Relaxed structures from a DFT study of Si on Al's site near the interface of amorphous Al2O3 on amorphous SiO2

They can include metastable forms and reference structures, such as a clean host or a free molecule. Learned potentials proposed many of the starting structures, and made any amorphous part.

A periodic cell (Al51O148Si36, net moment 1 μB), relaxed in r2SCAN:
235
Lattice="11 0 0 0 11 0 0 0 24.3453" pbc="T T T"
Al 2.345 2.645 0.011
O 3.353 1.14 0.105
Al 2.092 8.711 0.096
Si 5.003 1.136 0.219
O 0.747 1.955 0.217
O 3.818 9.323 0.194
O 2.988 6.126 0.348
Si 6.978 7.448 0.31
Si 8.758 5.237 0.425
O 5.35 2.657 0.641
Al 5.866 4.625 0.637
Al 10.368 2.905 0.774
O 1.618 10.292 0.842
Al 0.093 0.356 0.872
O 9.456 1.465 1.223
O 7.571 4.368 1.183
O 5.995 6.508 1.197
Al 9.762 7.795 1.182
O 8.016 8.342 1.25
Al 3.297 10.67 1.395
O 9.486 6.073 1.642
O 5.02 0.344 1.687
O 2.723 3.287 1.653
O 1.864 8.033 1.703
Al 2.428 6.423 1.963
Al 4.316 3.095 2.318
O 10.892 3.536 2.335
O 5.351 4.455 2.345
O 10.479 8.591 2.502
O 0.238 0.03 2.666
Al 8.473 1.286 2.653
Al 1.159 9.402 2.725
O 7.419 10.873 2.736
O 1.228 5.458 2.803
Al 7.367 9.102 2.846
Al 10.361 5.184 2.943
Al 5.443 6.694 2.948
Al 1.577 3.632 3.03
O 5.83 8.381 3.039
O 7.053 2.347 3.055
Al 7.154 4.21 3.085
O 2.926 10.211 3.059
Al 5.905 0.907 3.245
O 3.673 6.514 3.256
O 4.452 2.015 3.676
O 8.816 4.428 3.694
O 1.642 2.037 3.905
Al 0.208 1.053 4.09
O 9.44 1.42 4.098
O 6.49 5.683 4.067
O 8.413 8.448 4.082
O 2.854 4.082 4.274
O 10.22 6.328 4.279
Al 10.217 8.077 4.271
O 0.971 8.681 4.409
Al 3.809 10.366 4.577
O 5.526 10.85 4.638
Al 3.076 5.754 4.777
Al 3.136 2.37 4.989
Al 9.144 5.261 5.318
O 10.879 3.083 5.535
O 3.558 8.865 5.503
O 0.201 10.984 5.547
O 2.985 0.577 5.603
Al 9.3 2.345 5.585
O 4.427 5.715 5.845
Al 6.25 6.001 5.849
Al 7.912 8.276 5.796
Al 1.866 8.378 5.857
O 8.365 3.738 6.095
O 8.085 6.47 6.109
O 1.998 6.627 6.052
O 7.965 10.079 6.109
Al 6.495 0.084 6.184
O 6.126 7.78 6.193
O 9.868 8.406 6.161
O 6.591 1.749 6.486
Al 9.694 10.413 6.503
Al 1.601 0.176 6.611
O 3.502 3.022 6.665
O 10.35 5.454 6.668
Al 4.715 8.62 6.81
O 9.383 1.206 6.9
Al 10.98 3.889 7.055
O 6.11 4.666 7.111
Al 7.097 3.22 7.181
O 5.581 10.079 7.237
Al 4.335 4.578 7.296
O 1.711 9.507 7.301
Al 9.774 6.876 7.567
O 1.542 4.253 7.689
O 1.277 1.459 7.753
Al 1.817 5.976 7.765
O 10.175 10.436 8.235
Al 2.512 2.828 8.267
O 3.497 5.877 8.345
Al 10.509 1.294 8.393
O 10.138 3.106 8.422
O 0.438 6.947 8.433
O 8.764 8.105 8.514
O 4.007 8.755 8.464
O 8.723 5.674 8.753
O 7.352 3.28 8.981
O 4.246 3.603 8.969
Al 2.433 9.376 8.976
Al 5.722 9.603 8.968
Al 8.955 9.686 9.255
O 7.34 10.381 9.31
Al 8.98 4.033 9.379
Al 7.747 6.987 9.413
O 6.225 7.919 9.633
O 5.069 0.106 9.705
Al 5.813 3.641 9.856
O 2.433 10.85 9.943
O 1.915 2.74 9.955
Al 3.68 5.345 10.144
O 10.834 1.013 10.22
O 1.734 5.455 10.231
Al 0.663 6.875 10.213
O 1.891 8.206 10.275
O 5.598 5.283 10.405
Al 6.678 0.625 10.514
Al 1.591 1.235 10.813
O 8.294 1.217 10.941
O 9.793 4.147 10.921
O 9.503 9.853 10.88
O 5.91 2.388 11.117
O 7.779 6.732 11.149
O 4 6.88 11.113
Al 4.027 10.815 11.086
Si 9.646 0.4 11.246
Al 5.855 6.963 11.233
O 10.316 7.243 11.189
Al 1.5 3.957 11.308
Si 2.915 7.982 11.604
O 3.323 4.146 11.69
O 3.667 9.325 11.875
O 5.82 10.883 11.936
O 3.107 0.995 12.027
O 0.942 2.35 12.211
O 7.596 3.959 12.245
Si 9.054 7.064 12.162
Si 9.176 4.277 12.415
Si 6.44 2.936 12.61
O 0.914 4.92 12.68
O 10.173 0.616 12.761
O 1.991 7.362 12.754
O 6.011 7.722 12.824
O 9.262 5.742 13.068
O 8.572 8.221 13.182
Si 10.792 2.005 13.341
O 5.319 3.843 13.344
Si 3.715 4.016 13.282
O 9.727 3.185 13.439
Si 6.085 0.214 13.499
O 6.855 1.658 13.518
Si 1.676 5.982 13.587
Si 3.234 1.094 13.664
Si 7.073 8.379 13.838
O 3.111 2.675 13.996
O 3.116 5.314 14.048
O 6.873 9.986 14.145
O 4.636 0.476 14.168
O 2.093 0.174 14.34
O 0.78 6.454 14.826
O 0.196 1.768 14.882
O 7.022 7.716 15.322
Si 1.108 0.621 15.55
O 0.237 10.427 16.161
Si 0.122 6.516 16.277
O 9.914 5.454 16.472
O 10.523 7.992 16.575
O 2.039 1.251 16.696
Si 6.917 7.804 16.928
Si 10.774 9.398 17.321
O 1.26 6.164 17.356
O 5.501 7.175 17.405
O 7.124 9.385 17.393
O 8.22 1.151 17.563
O 7.935 6.739 17.602
O 1.716 3.605 17.729
Si 8.954 5.508 17.78
O 8.31 3.997 17.91
O 3.178 8.028 17.908
Si 1.957 2.059 18.072
O 9.489 9.95 18.117
Si 8.009 10.579 18.114
Si 1.951 5.09 18.322
O 3.531 5.482 18.386
Si 4.276 6.939 18.401
Si 8.1 2.505 18.52
O 0.87 9.206 18.479
O 3.349 1.926 18.892
Si 2.368 8.942 18.944
O 0.83 1.325 19.019
O 3.168 10.331 19.007
O 6.586 2.346 19.122
O 9.837 5.968 19.071
O 7.323 10.859 19.58
O 9.136 2.352 19.791
O 1.201 5.099 19.766
Si 3.472 0.64 19.871
O 4.705 7.227 19.957
Si 6.421 1.1 20.154
Si 10.76 5.581 20.346
O 4.947 0.555 20.433
O 2.375 8.202 20.389
Si 0.84 1.125 20.647
O 2.37 0.767 21.071
O 9.809 4.529 21.136
O 10.797 0.06 21.24
Si 9.821 2.942 21.15
Si 3.682 7.624 21.17
O 0.389 2.545 21.257
O 0.125 6.629 21.488
O 6.79 1.725 21.599
O 9.935 8.782 21.955
O 4.347 8.886 22.002
O 3.365 6.346 22.098
Si 9.908 10.321 22.391
O 8.358 10.816 22.367
O 9.127 2.329 22.485
Si 0.041 7.782 22.587
Si 7.872 1.319 22.71
O 1.5 8.418 22.884
O 2.669 3.922 23.254
Si 3.498 5.317 23.366
Si 4.974 9.43 23.367
O 5.469 0.015 23.461
O 5.071 4.97 23.523
O 6.23 8.477 23.702
O 7.935 6.35 23.892
O 10.391 10.466 23.908
O 10.525 7.385 24.063
O 9.807 4.234 24.166

A periodic cell (Al51O148Si36, charge -2, net moment 1 μB), relaxed in r2SCAN:
235
Lattice="11 0 0 0 11 0 0 0 24.3453" pbc="T T T"
O 3.646 1.156 0.006
Al 2.555 2.575 0.001
Al 2.108 8.777 0.019
Si 5.434 1.192 0.054
O 0.904 1.96 0.211
O 3.871 9.205 0.157
O 3.052 6.066 0.32
Si 7.051 7.378 0.259
Si 8.853 5.198 0.428
Al 5.936 4.563 0.66
O 5.363 2.761 0.768
Al 10.537 2.923 0.781
O 1.771 10.372 0.762
Al 0.233 0.386 0.871
O 9.597 1.501 1.221
O 7.671 4.337 1.195
O 6.096 6.462 1.187
Al 9.816 7.792 1.18
O 8.066 8.323 1.186
Al 3.529 10.715 1.245
O 5.283 0.339 1.558
O 2.808 3.28 1.644
O 9.571 6.06 1.642
O 1.886 8.04 1.608
Al 2.508 6.451 1.919
Al 4.409 3.122 2.324
O 0.009 3.561 2.342
O 5.446 4.512 2.422
O 10.553 8.623 2.47
Al 8.591 1.287 2.63
O 0.386 0.038 2.65
Al 1.296 9.422 2.676
O 7.568 10.857 2.721
O 1.336 5.486 2.82
Al 7.442 9.09 2.803
Al 5.545 6.641 2.93
O 3.092 10.226 2.938
Al 1.692 3.646 3.014
Al 10.464 5.198 2.952
O 5.922 8.341 3.01
O 7.171 2.338 3.053
Al 7.255 4.202 3.099
Al 6.014 0.893 3.166
O 3.756 6.545 3.211
O 4.546 1.98 3.637
O 8.927 4.417 3.702
O 1.727 2.069 3.921
O 8.491 8.446 4.049
Al 0.317 1.054 4.078
O 9.56 1.431 4.074
O 6.633 5.698 4.099
O 3.012 4.077 4.219
Al 10.305 8.111 4.237
O 10.29 6.357 4.269
O 1.075 8.703 4.357
Al 3.905 10.373 4.499
O 5.629 10.84 4.581
Al 3.158 5.763 4.717
Al 3.249 2.366 4.962
Al 9.215 5.279 5.307
Al 9.377 2.371 5.548
O 10.95 3.112 5.535
O 3.632 8.883 5.454
O 0.294 10.996 5.537
O 3.08 0.575 5.559
O 4.495 5.734 5.821
Al 7.984 8.299 5.761
Al 1.948 8.385 5.823
Al 6.323 6.019 5.856
O 2.05 6.616 5.976
Al 6.548 0.087 6.149
O 8.419 3.748 6.091
O 8.187 6.501 6.145
O 9.948 8.45 6.125
O 8.03 10.094 6.092
O 6.203 7.801 6.157
O 6.628 1.749 6.485
Al 9.77 10.421 6.468
Al 1.706 0.19 6.593
O 3.555 3.038 6.654
O 10.422 5.46 6.656
Al 4.77 8.619 6.78
O 9.455 1.22 6.86
Al 0.039 3.894 7.061
O 6.16 4.681 7.12
Al 7.14 3.221 7.165
O 5.628 10.089 7.216
Al 4.377 4.6 7.273
O 1.775 9.518 7.28
Al 9.8 6.872 7.54
O 1.336 1.461 7.748
O 1.594 4.266 7.71
Al 1.859 6.004 7.688
O 10.201 10.447 8.22
Al 2.563 2.83 8.271
O 3.525 5.888 8.33
Al 10.555 1.292 8.364
O 10.188 3.106 8.423
O 0.475 6.936 8.42
O 8.8 8.104 8.496
O 4.059 8.766 8.459
O 8.78 5.671 8.749
O 7.388 3.278 8.98
O 4.26 3.623 8.983
Al 2.468 9.357 8.963
Al 5.733 9.61 8.952
Al 8.967 9.692 9.216
O 7.352 10.389 9.306
Al 9.016 4.029 9.364
Al 7.772 6.981 9.38
O 6.256 7.921 9.636
O 5.072 0.097 9.73
Al 5.843 3.637 9.846
O 1.95 2.715 9.975
O 2.446 10.813 9.986
Al 3.7 5.338 10.123
O 10.844 1.012 10.214
Al 0.698 6.852 10.188
O 1.773 5.435 10.273
O 1.921 8.186 10.293
O 5.618 5.272 10.419
Al 6.681 0.618 10.515
Al 1.601 1.207 10.821
O 9.515 9.838 10.85
O 9.779 4.116 10.932
O 8.294 1.2 10.972
O 5.924 2.398 11.134
O 7.819 6.719 11.127
O 4.018 6.862 11.125
Al 4.027 10.776 11.113
Si 9.654 0.382 11.225
Al 5.878 6.959 11.203
O 10.371 7.219 11.202
Al 1.537 3.933 11.321
Si 2.926 7.954 11.63
O 3.339 4.111 11.737
O 3.67 9.297 11.939
O 5.821 10.883 11.954
O 3.097 0.933 12.101
Si 9.087 7.044 12.141
O 0.955 2.318 12.229
O 7.592 3.968 12.308
Si 9.179 4.259 12.425
Si 6.437 2.933 12.632
O 10.181 0.578 12.746
O 0.917 4.875 12.698
O 2.015 7.326 12.798
O 6.038 7.726 12.791
O 9.284 5.729 13.067
O 8.604 8.202 13.171
Si 10.787 1.967 13.332
Si 3.712 3.984 13.325
O 9.735 3.159 13.443
O 5.317 3.819 13.399
Si 6.102 0.204 13.511
O 6.86 1.653 13.54
Si 1.661 5.943 13.609
Si 3.246 1.056 13.732
Si 7.099 8.371 13.804
O 3.12 2.64 14.053
O 3.092 5.272 14.104
O 6.913 9.977 14.137
O 4.663 0.445 14.215
O 2.144 0.169 14.516
O 0.72 6.385 14.839
O 0.145 1.693 14.881
O 7.005 7.689 15.279
Si 1.044 0.591 15.63
Si 10.963 6.488 16.241
O 0.209 10.342 16.196
O 9.777 5.397 16.462
O 10.301 7.957 16.453
O 1.778 1.277 16.874
Si 6.813 7.779 16.873
O 5.352 7.197 17.282
Si 10.636 9.298 17.292
O 7.026 9.354 17.349
O 1.064 6.258 17.394
O 8.15 1.127 17.638
O 7.766 6.674 17.578
O 1.595 3.706 17.72
Si 8.8 5.454 17.765
O 8.142 3.95 17.92
O 3.16 8.248 17.942
O 9.378 9.907 18.09
Si 7.897 10.537 18.115
Si 1.734 2.18 18.19
Si 1.775 5.184 18.347
Si 4.169 7.037 18.348
O 3.341 5.623 18.36
O 0.656 8.915 18.471
Si 7.914 2.476 18.589
O 3.137 1.987 18.976
O 9.672 5.937 19.045
Si 2.155 8.912 19.015
O 6.366 2.23 19.062
O 0.579 1.647 19.225
O 2.554 10.443 19.232
O 7.155 10.761 19.558
O 1.018 5.118 19.791
O 8.842 2.43 19.941
O 4.691 7.212 19.886
Si 3.178 0.714 19.98
Si 6.185 0.972 20.095
O 4.701 0.379 20.259
Si 10.571 5.631 20.362
O 2.313 8.036 20.364
Si 0.589 1.309 20.839
Si 3.664 7.519 21.127
O 2.166 1.056 21.225
O 9.592 4.644 21.194
O 10.666 0.075 21.289
Si 9.399 3.065 21.353
O 10.928 6.791 21.39
O 6.485 1.567 21.531
O 10.928 2.56 21.609
O 3.388 6.231 22.044
O 4.297 8.765 21.959
O 9.737 8.886 22.09
Si 9.778 10.439 22.522
O 8.295 0.076 22.625
O 8.45 2.673 22.608
Si 10.927 7.88 22.574
O 1.411 8.49 22.83
Si 7.385 1.417 22.868
O 2.798 3.853 23.218
Si 5.001 9.28 23.308
O 5.482 10.801 23.34
Si 3.592 5.257 23.356
O 5.177 4.977 23.52
O 6.252 8.29 23.581
O 8.027 6.281 23.869
O 10.527 7.365 24.041
O 10.44 10.482 23.974
O 9.945 4.23 24.168

A periodic cell (Al51O148Si36, charge +1), relaxed in r2SCAN:
235
Lattice="11 0 0 0 11 0 0 0 24.3453" pbc="T T T"
Si 5.294 0.992 0.033
Al 2.383 8.44 0.034
Al 2.6 2.814 0.063
O 2.886 6.41 0.227
Si 7.157 7.411 0.238
O 1.066 1.943 0.317
Si 8.925 5.166 0.398
O 4.206 8.745 0.37
Al 5.986 4.813 0.592
O 2.387 10.316 0.571
Al 0.883 0.228 0.738
Al 10.549 2.814 0.763
O 9.415 1.592 1.126
O 7.659 4.356 1.113
O 6.096 6.547 1.176
Al 9.868 7.776 1.237
O 8.108 8.324 1.232
O 5.08 0.367 1.605
Al 3.824 10.067 1.592
O 9.573 6.038 1.651
O 1.861 8.059 1.706
O 2.773 3.424 1.753
Al 2.399 6.411 1.943
O 5.472 4.116 2.106
O 10.961 3.532 2.34
Al 8.523 1.295 2.536
O 0.659 10.916 2.51
O 10.518 8.572 2.607
O 7.466 10.877 2.706
Al 7.429 9.13 2.811
Al 4.12 3.427 2.857
O 1.298 5.47 2.949
Al 5.48 6.825 2.905
O 5.806 8.52 2.906
Al 1.254 9.235 2.894
Al 7.197 4.135 2.978
Al 10.358 5.126 2.981
O 7.122 2.307 3.101
Al 1.553 3.611 3.096
Al 5.936 0.928 3.24
O 3.729 6.462 3.161
O 3.103 9.916 3.174
O 8.81 4.386 3.668
O 4.499 1.998 3.778
Al 0.331 0.887 3.946
O 9.617 1.372 3.94
O 6.388 5.631 3.909
O 1.664 2.037 4.013
O 8.384 8.392 4.067
O 3.043 4.045 4.204
O 10.232 6.265 4.304
Al 10.204 7.998 4.331
O 1.006 8.539 4.51
O 5.576 10.814 4.629
Al 3.909 10.223 4.701
Al 3.046 5.778 4.755
Al 3.188 2.213 5.073
Al 9.177 5.187 5.338
Al 9.4 2.392 5.385
O 10.843 3.388 5.383
O 0.258 10.883 5.446
O 3.018 0.457 5.636
O 3.572 8.736 5.611
O 4.415 5.695 5.794
Al 6.246 5.933 5.754
Al 7.896 8.216 5.791
O 8.357 3.658 6.03
O 8.025 6.388 5.966
Al 1.875 8.285 5.981
O 1.989 6.533 6.106
O 7.974 10.044 6.088
Al 6.501 0.028 6.205
O 6.116 7.716 6.162
O 9.843 8.355 6.162
Al 9.691 10.433 6.427
Al 1.588 0.107 6.609
O 6.542 1.673 6.575
O 9.508 1.246 6.704
O 3.491 2.986 6.655
O 10.303 5.494 6.736
Al 4.732 8.488 6.913
Al 10.976 3.935 7.026
O 6.102 4.598 7.012
Al 7.111 3.165 7.144
O 5.578 9.992 7.229
Al 4.342 4.559 7.267
O 1.683 9.473 7.353
Al 9.812 6.918 7.627
O 1.271 1.45 7.683
O 1.548 4.223 7.675
Al 1.834 5.93 7.891
O 10.115 10.489 8.166
Al 10.507 1.317 8.329
Al 2.516 2.803 8.261
O 3.557 5.882 8.323
O 10.116 3.112 8.36
O 0.46 6.989 8.453
O 8.74 8.132 8.492
O 3.988 8.75 8.528
O 8.706 5.707 8.747
O 7.355 3.299 8.944
O 4.248 3.594 8.937
Al 2.421 9.379 9.03
Al 5.694 9.631 8.988
Al 8.916 9.726 9.21
Al 8.973 4.053 9.342
O 7.307 10.421 9.286
Al 7.731 7.012 9.407
O 6.209 7.938 9.613
O 5.035 0.134 9.703
Al 5.82 3.654 9.82
O 1.91 2.728 9.935
O 2.412 10.868 9.957
Al 3.708 5.354 10.139
O 1.745 5.464 10.113
O 10.822 1.038 10.165
Al 0.664 6.893 10.243
O 1.883 8.215 10.32
O 5.597 5.299 10.371
Al 6.654 0.667 10.501
Al 1.565 1.242 10.825
O 9.496 9.879 10.82
O 8.281 1.244 10.905
O 9.796 4.164 10.878
O 5.895 2.415 11.091
O 7.759 6.752 11.137
O 3.988 6.877 11.132
Al 4.019 10.844 11.111
Si 9.634 0.425 11.195
Al 5.846 6.986 11.225
O 10.291 7.267 11.164
Al 1.488 3.967 11.258
Si 2.92 7.995 11.64
O 3.299 4.169 11.66
O 3.684 9.336 11.872
O 5.802 10.931 11.929
O 3.056 0.979 12.071
Si 9.036 7.085 12.146
O 0.923 2.384 12.191
O 7.587 3.988 12.186
Si 9.168 4.297 12.373
Si 6.425 2.98 12.582
O 0.886 5 12.56
O 10.175 0.627 12.704
O 1.98 7.404 12.792
O 6.002 7.784 12.786
O 9.246 5.757 13.038
O 8.57 8.258 13.148
Si 10.767 2.015 13.313
O 5.301 3.898 13.299
Si 3.693 4.043 13.26
O 9.711 3.204 13.398
Si 6.087 0.261 13.492
O 6.846 1.711 13.495
Si 1.619 5.998 13.567
Si 3.226 1.117 13.708
Si 7.072 8.427 13.802
O 3.108 2.707 13.988
O 3.053 5.321 14.025
O 6.892 10.035 14.115
O 4.645 0.512 14.175
O 2.124 0.232 14.476
O 0.658 6.388 14.784
O 0.139 1.756 14.853
O 7.015 7.738 15.264
Si 1.035 0.647 15.607
O 0.206 10.387 16.137
Si 10.96 6.525 16.218
O 10.316 8 16.43
O 9.782 5.436 16.471
O 1.781 1.319 16.849
Si 6.838 7.845 16.86
Si 10.653 9.351 17.249
O 1.111 6.304 17.321
O 5.373 7.28 17.261
O 7.049 9.423 17.316
O 8.124 1.197 17.637
O 7.78 6.739 17.577
O 1.673 3.758 17.69
Si 8.816 5.526 17.78
O 3.183 8.334 17.934
O 8.168 4.021 17.991
O 9.408 9.981 18.047
Si 7.925 10.591 18.086
Si 1.819 2.233 18.157
Si 1.828 5.248 18.287
O 3.386 5.701 18.325
Si 4.192 7.12 18.315
O 0.684 9.003 18.431
Si 7.969 2.528 18.621
O 3.247 2.019 18.897
O 9.715 6.058 19.03
Si 2.171 9.004 18.992
O 0.69 1.733 19.241
O 6.475 2.291 19.251
O 2.589 10.518 19.269
O 7.235 10.764 19.562
O 1.079 5.213 19.738
O 8.986 2.429 19.913
O 4.695 7.295 19.87
Si 3.278 0.79 19.953
Si 6.287 0.949 20.157
O 4.782 0.414 20.278
Si 10.64 5.719 20.313
O 2.299 8.126 20.356
Si 0.74 1.389 20.842
O 9.684 4.699 21.131
Si 3.632 7.55 21.072
O 2.322 1.205 21.223
O 10.903 0.098 21.326
Si 9.53 3.13 21.28
O 10.983 6.818 21.417
O 0.018 2.591 21.644
O 6.605 1.321 21.677
O 3.359 6.237 21.962
O 4.266 8.684 22.063
O 9.881 8.944 22.179
O 8.52 2.813 22.52
Si 0.014 7.864 22.626
Si 10.067 10.485 22.584
O 8.622 0.181 22.807
Si 7.682 1.474 22.837
O 1.516 8.393 22.914
O 2.41 4.139 23.345
Si 3.393 5.393 23.336
Si 5.073 9.113 23.352
O 5.272 10.691 23.424
O 6.469 8.317 23.477
O 4.919 4.916 23.639
O 8.043 6.247 23.867
O 10.797 10.487 24.014
O 10.547 7.346 24.088
O 6.767 1.653 24.208
O 4.074 1.958 24.159
O 10.033 4.202 24.187

A periodic cell (Al51O148Si36, net moment 1 μB), relaxed in r2SCAN:
235
Lattice="11 0 0 0 11 0 0 0 24.3453" pbc="T T T"
Si 5.293 0.989 0.011
Al 2.402 8.364 0.029
Al 2.601 2.762 0.072
O 2.883 6.501 0.102
O 1.035 1.906 0.248
Si 7.185 7.386 0.252
Si 8.954 5.159 0.387
O 4.232 8.769 0.384
Al 5.977 4.798 0.598
O 2.367 10.29 0.569
Al 0.868 0.202 0.733
Al 10.551 2.791 0.761
O 9.412 1.567 1.121
O 7.692 4.358 1.088
O 6.132 6.523 1.195
Al 9.909 7.761 1.22
O 8.146 8.312 1.227
O 5.065 0.397 1.593
O 9.615 6.03 1.63
Al 3.808 10.087 1.579
O 1.932 7.999 1.718
O 2.754 3.156 1.803
Al 2.575 6.324 1.947
O 5.58 3.884 2.018
O 10.957 3.481 2.348
Al 8.547 1.253 2.548
O 0.678 10.893 2.514
O 10.565 8.546 2.59
O 7.462 10.861 2.686
Al 4.121 3.543 2.827
Al 7.452 9.114 2.793
O 1.313 5.427 2.876
Al 5.41 6.814 2.917
O 5.85 8.489 2.925
Al 1.303 9.189 2.871
Al 7.219 4.091 2.952
Al 10.411 5.123 2.956
Al 1.561 3.58 3.09
Al 5.925 0.978 3.237
O 7.195 2.274 3.174
O 3.12 9.94 3.176
O 3.666 6.727 3.404
O 8.823 4.405 3.645
O 4.529 2.087 3.799
O 9.65 1.337 3.949
O 6.305 5.551 3.888
Al 0.363 0.856 3.951
O 1.648 2.042 4.09
O 8.434 8.408 4.055
O 3.022 4.082 4.229
O 10.277 6.253 4.299
Al 10.237 7.986 4.316
O 1.014 8.559 4.518
O 5.583 10.848 4.629
Al 3.919 10.25 4.699
Al 3.046 5.81 4.813
Al 3.213 2.256 5.07
Al 9.202 5.171 5.31
Al 9.402 2.394 5.362
O 10.809 3.438 5.383
O 0.275 10.874 5.471
O 3.58 8.785 5.639
O 3.046 0.485 5.652
Al 6.238 5.907 5.734
Al 7.904 8.197 5.757
O 4.407 5.697 5.866
O 8.015 6.365 5.896
O 8.346 3.647 6.016
Al 1.889 8.318 5.981
O 7.988 10.036 6.079
Al 6.514 0.026 6.199
O 1.987 6.572 6.156
O 6.127 7.703 6.158
O 9.848 8.329 6.178
Al 9.7 10.44 6.422
Al 1.614 0.129 6.612
O 6.551 1.651 6.647
O 9.523 1.256 6.697
O 3.493 3.002 6.687
O 10.287 5.511 6.75
Al 4.752 8.49 6.906
Al 10.961 3.955 7.03
O 6.115 4.593 7.038
Al 7.123 3.161 7.153
O 5.614 9.98 7.239
Al 4.356 4.56 7.302
O 1.69 9.494 7.371
Al 9.834 6.949 7.622
O 1.275 1.458 7.7
O 1.53 4.239 7.697
Al 1.839 5.946 7.892
O 10.108 10.501 8.17
Al 10.506 1.324 8.32
Al 2.505 2.817 8.264
O 10.116 3.117 8.369
O 3.548 5.876 8.369
O 0.466 6.99 8.481
O 8.759 8.134 8.52
O 4.005 8.752 8.533
O 8.705 5.709 8.757
O 7.367 3.297 8.964
O 4.256 3.602 8.976
Al 2.436 9.379 9.03
Al 5.705 9.625 8.992
Al 8.924 9.731 9.218
Al 8.978 4.062 9.349
O 7.314 10.413 9.315
Al 7.744 7.014 9.417
O 6.22 7.933 9.632
O 5.042 0.125 9.717
Al 5.835 3.654 9.834
O 1.917 2.733 9.949
O 2.42 10.861 9.976
O 10.825 1.044 10.172
Al 3.714 5.342 10.161
O 1.744 5.461 10.171
Al 0.675 6.894 10.259
O 1.9 8.215 10.33
O 5.61 5.293 10.405
Al 6.659 0.66 10.513
Al 1.57 1.241 10.823
O 9.514 9.878 10.828
O 8.284 1.237 10.931
O 9.791 4.165 10.895
O 5.904 2.413 11.11
Al 4.02 10.835 11.12
Si 9.644 0.424 11.202
O 7.777 6.753 11.151
O 4.001 6.873 11.15
Al 5.859 6.98 11.234
O 10.316 7.266 11.201
Al 1.496 3.964 11.282
Si 2.93 7.99 11.65
O 3.307 4.159 11.689
O 3.686 9.333 11.9
O 5.806 10.926 11.944
O 3.071 0.982 12.079
O 0.931 2.373 12.202
O 7.588 3.989 12.222
Si 9.05 7.082 12.163
Si 9.171 4.295 12.39
Si 6.43 2.973 12.601
O 0.894 4.967 12.611
O 10.183 0.62 12.715
O 1.989 7.386 12.797
O 6.016 7.777 12.8
O 9.253 5.754 13.059
O 8.585 8.258 13.163
Si 10.774 2.009 13.321
O 5.305 3.882 13.331
Si 3.698 4.034 13.286
O 9.716 3.195 13.409
Si 6.091 0.255 13.505
O 6.851 1.704 13.515
Si 1.632 5.989 13.586
Si 3.231 1.109 13.714
Si 7.085 8.424 13.812
O 3.108 2.696 14.012
O 3.067 5.316 14.053
O 6.897 10.03 14.131
O 4.649 0.505 14.191
O 2.125 0.217 14.47
O 0.677 6.402 14.801
O 0.146 1.749 14.863
O 7.036 7.734 15.274
Si 1.048 0.641 15.609
Si 10.975 6.525 16.233
O 0.217 10.388 16.153
O 10.334 8 16.45
O 9.791 5.439 16.472
O 1.816 1.315 16.836
Si 6.85 7.839 16.869
O 5.383 7.266 17.25
O 1.123 6.291 17.336
O 7.061 9.418 17.328
Si 10.669 9.351 17.268
O 8.146 1.191 17.637
O 7.791 6.736 17.588
O 1.684 3.743 17.691
Si 8.831 5.524 17.786
O 3.186 8.309 17.911
O 8.182 4.017 17.983
O 9.42 9.974 18.062
Si 7.939 10.588 18.096
Si 1.836 2.217 18.154
Si 1.839 5.23 18.299
O 3.398 5.685 18.329
Si 4.204 7.106 18.31
O 0.704 9.008 18.446
Si 7.987 2.526 18.619
O 3.262 2.015 18.9
O 9.733 6.054 19.031
Si 2.201 8.993 18.987
O 0.705 1.691 19.221
O 6.487 2.29 19.23
O 2.643 10.505 19.233
O 7.248 10.77 19.568
O 1.081 5.183 19.741
Si 3.297 0.778 19.949
O 9.003 2.436 19.908
O 4.722 7.301 19.852
Si 6.303 0.961 20.16
O 4.802 0.419 20.283
Si 10.651 5.714 20.324
O 2.336 8.121 20.347
Si 0.75 1.387 20.836
O 9.672 4.708 21.133
Si 3.661 7.524 21.071
O 2.327 1.17 21.209
Si 9.557 3.132 21.28
O 10.875 0.139 21.353
O 0.019 6.818 21.406
O 0.073 2.641 21.587
O 6.628 1.365 21.664
O 3.37 6.17 21.885
O 4.3 8.633 22.082
O 9.905 8.941 22.134
O 8.584 2.766 22.528
Si 0.049 7.88 22.609
Si 10.05 10.47 22.594
O 8.586 0.134 22.802
Si 7.693 1.461 22.846
O 1.538 8.439 22.888
Si 3.419 5.399 23.317
O 2.447 4.138 23.406
Si 5.102 9.096 23.371
O 5.327 10.674 23.41
O 6.493 8.293 23.491
O 4.959 4.953 23.602
O 8.091 6.254 23.855
O 4.06 1.911 24.049
O 10.759 10.453 24.029
O 10.584 7.358 24.064
O 6.768 1.658 24.198
O 10.059 4.186 24.177
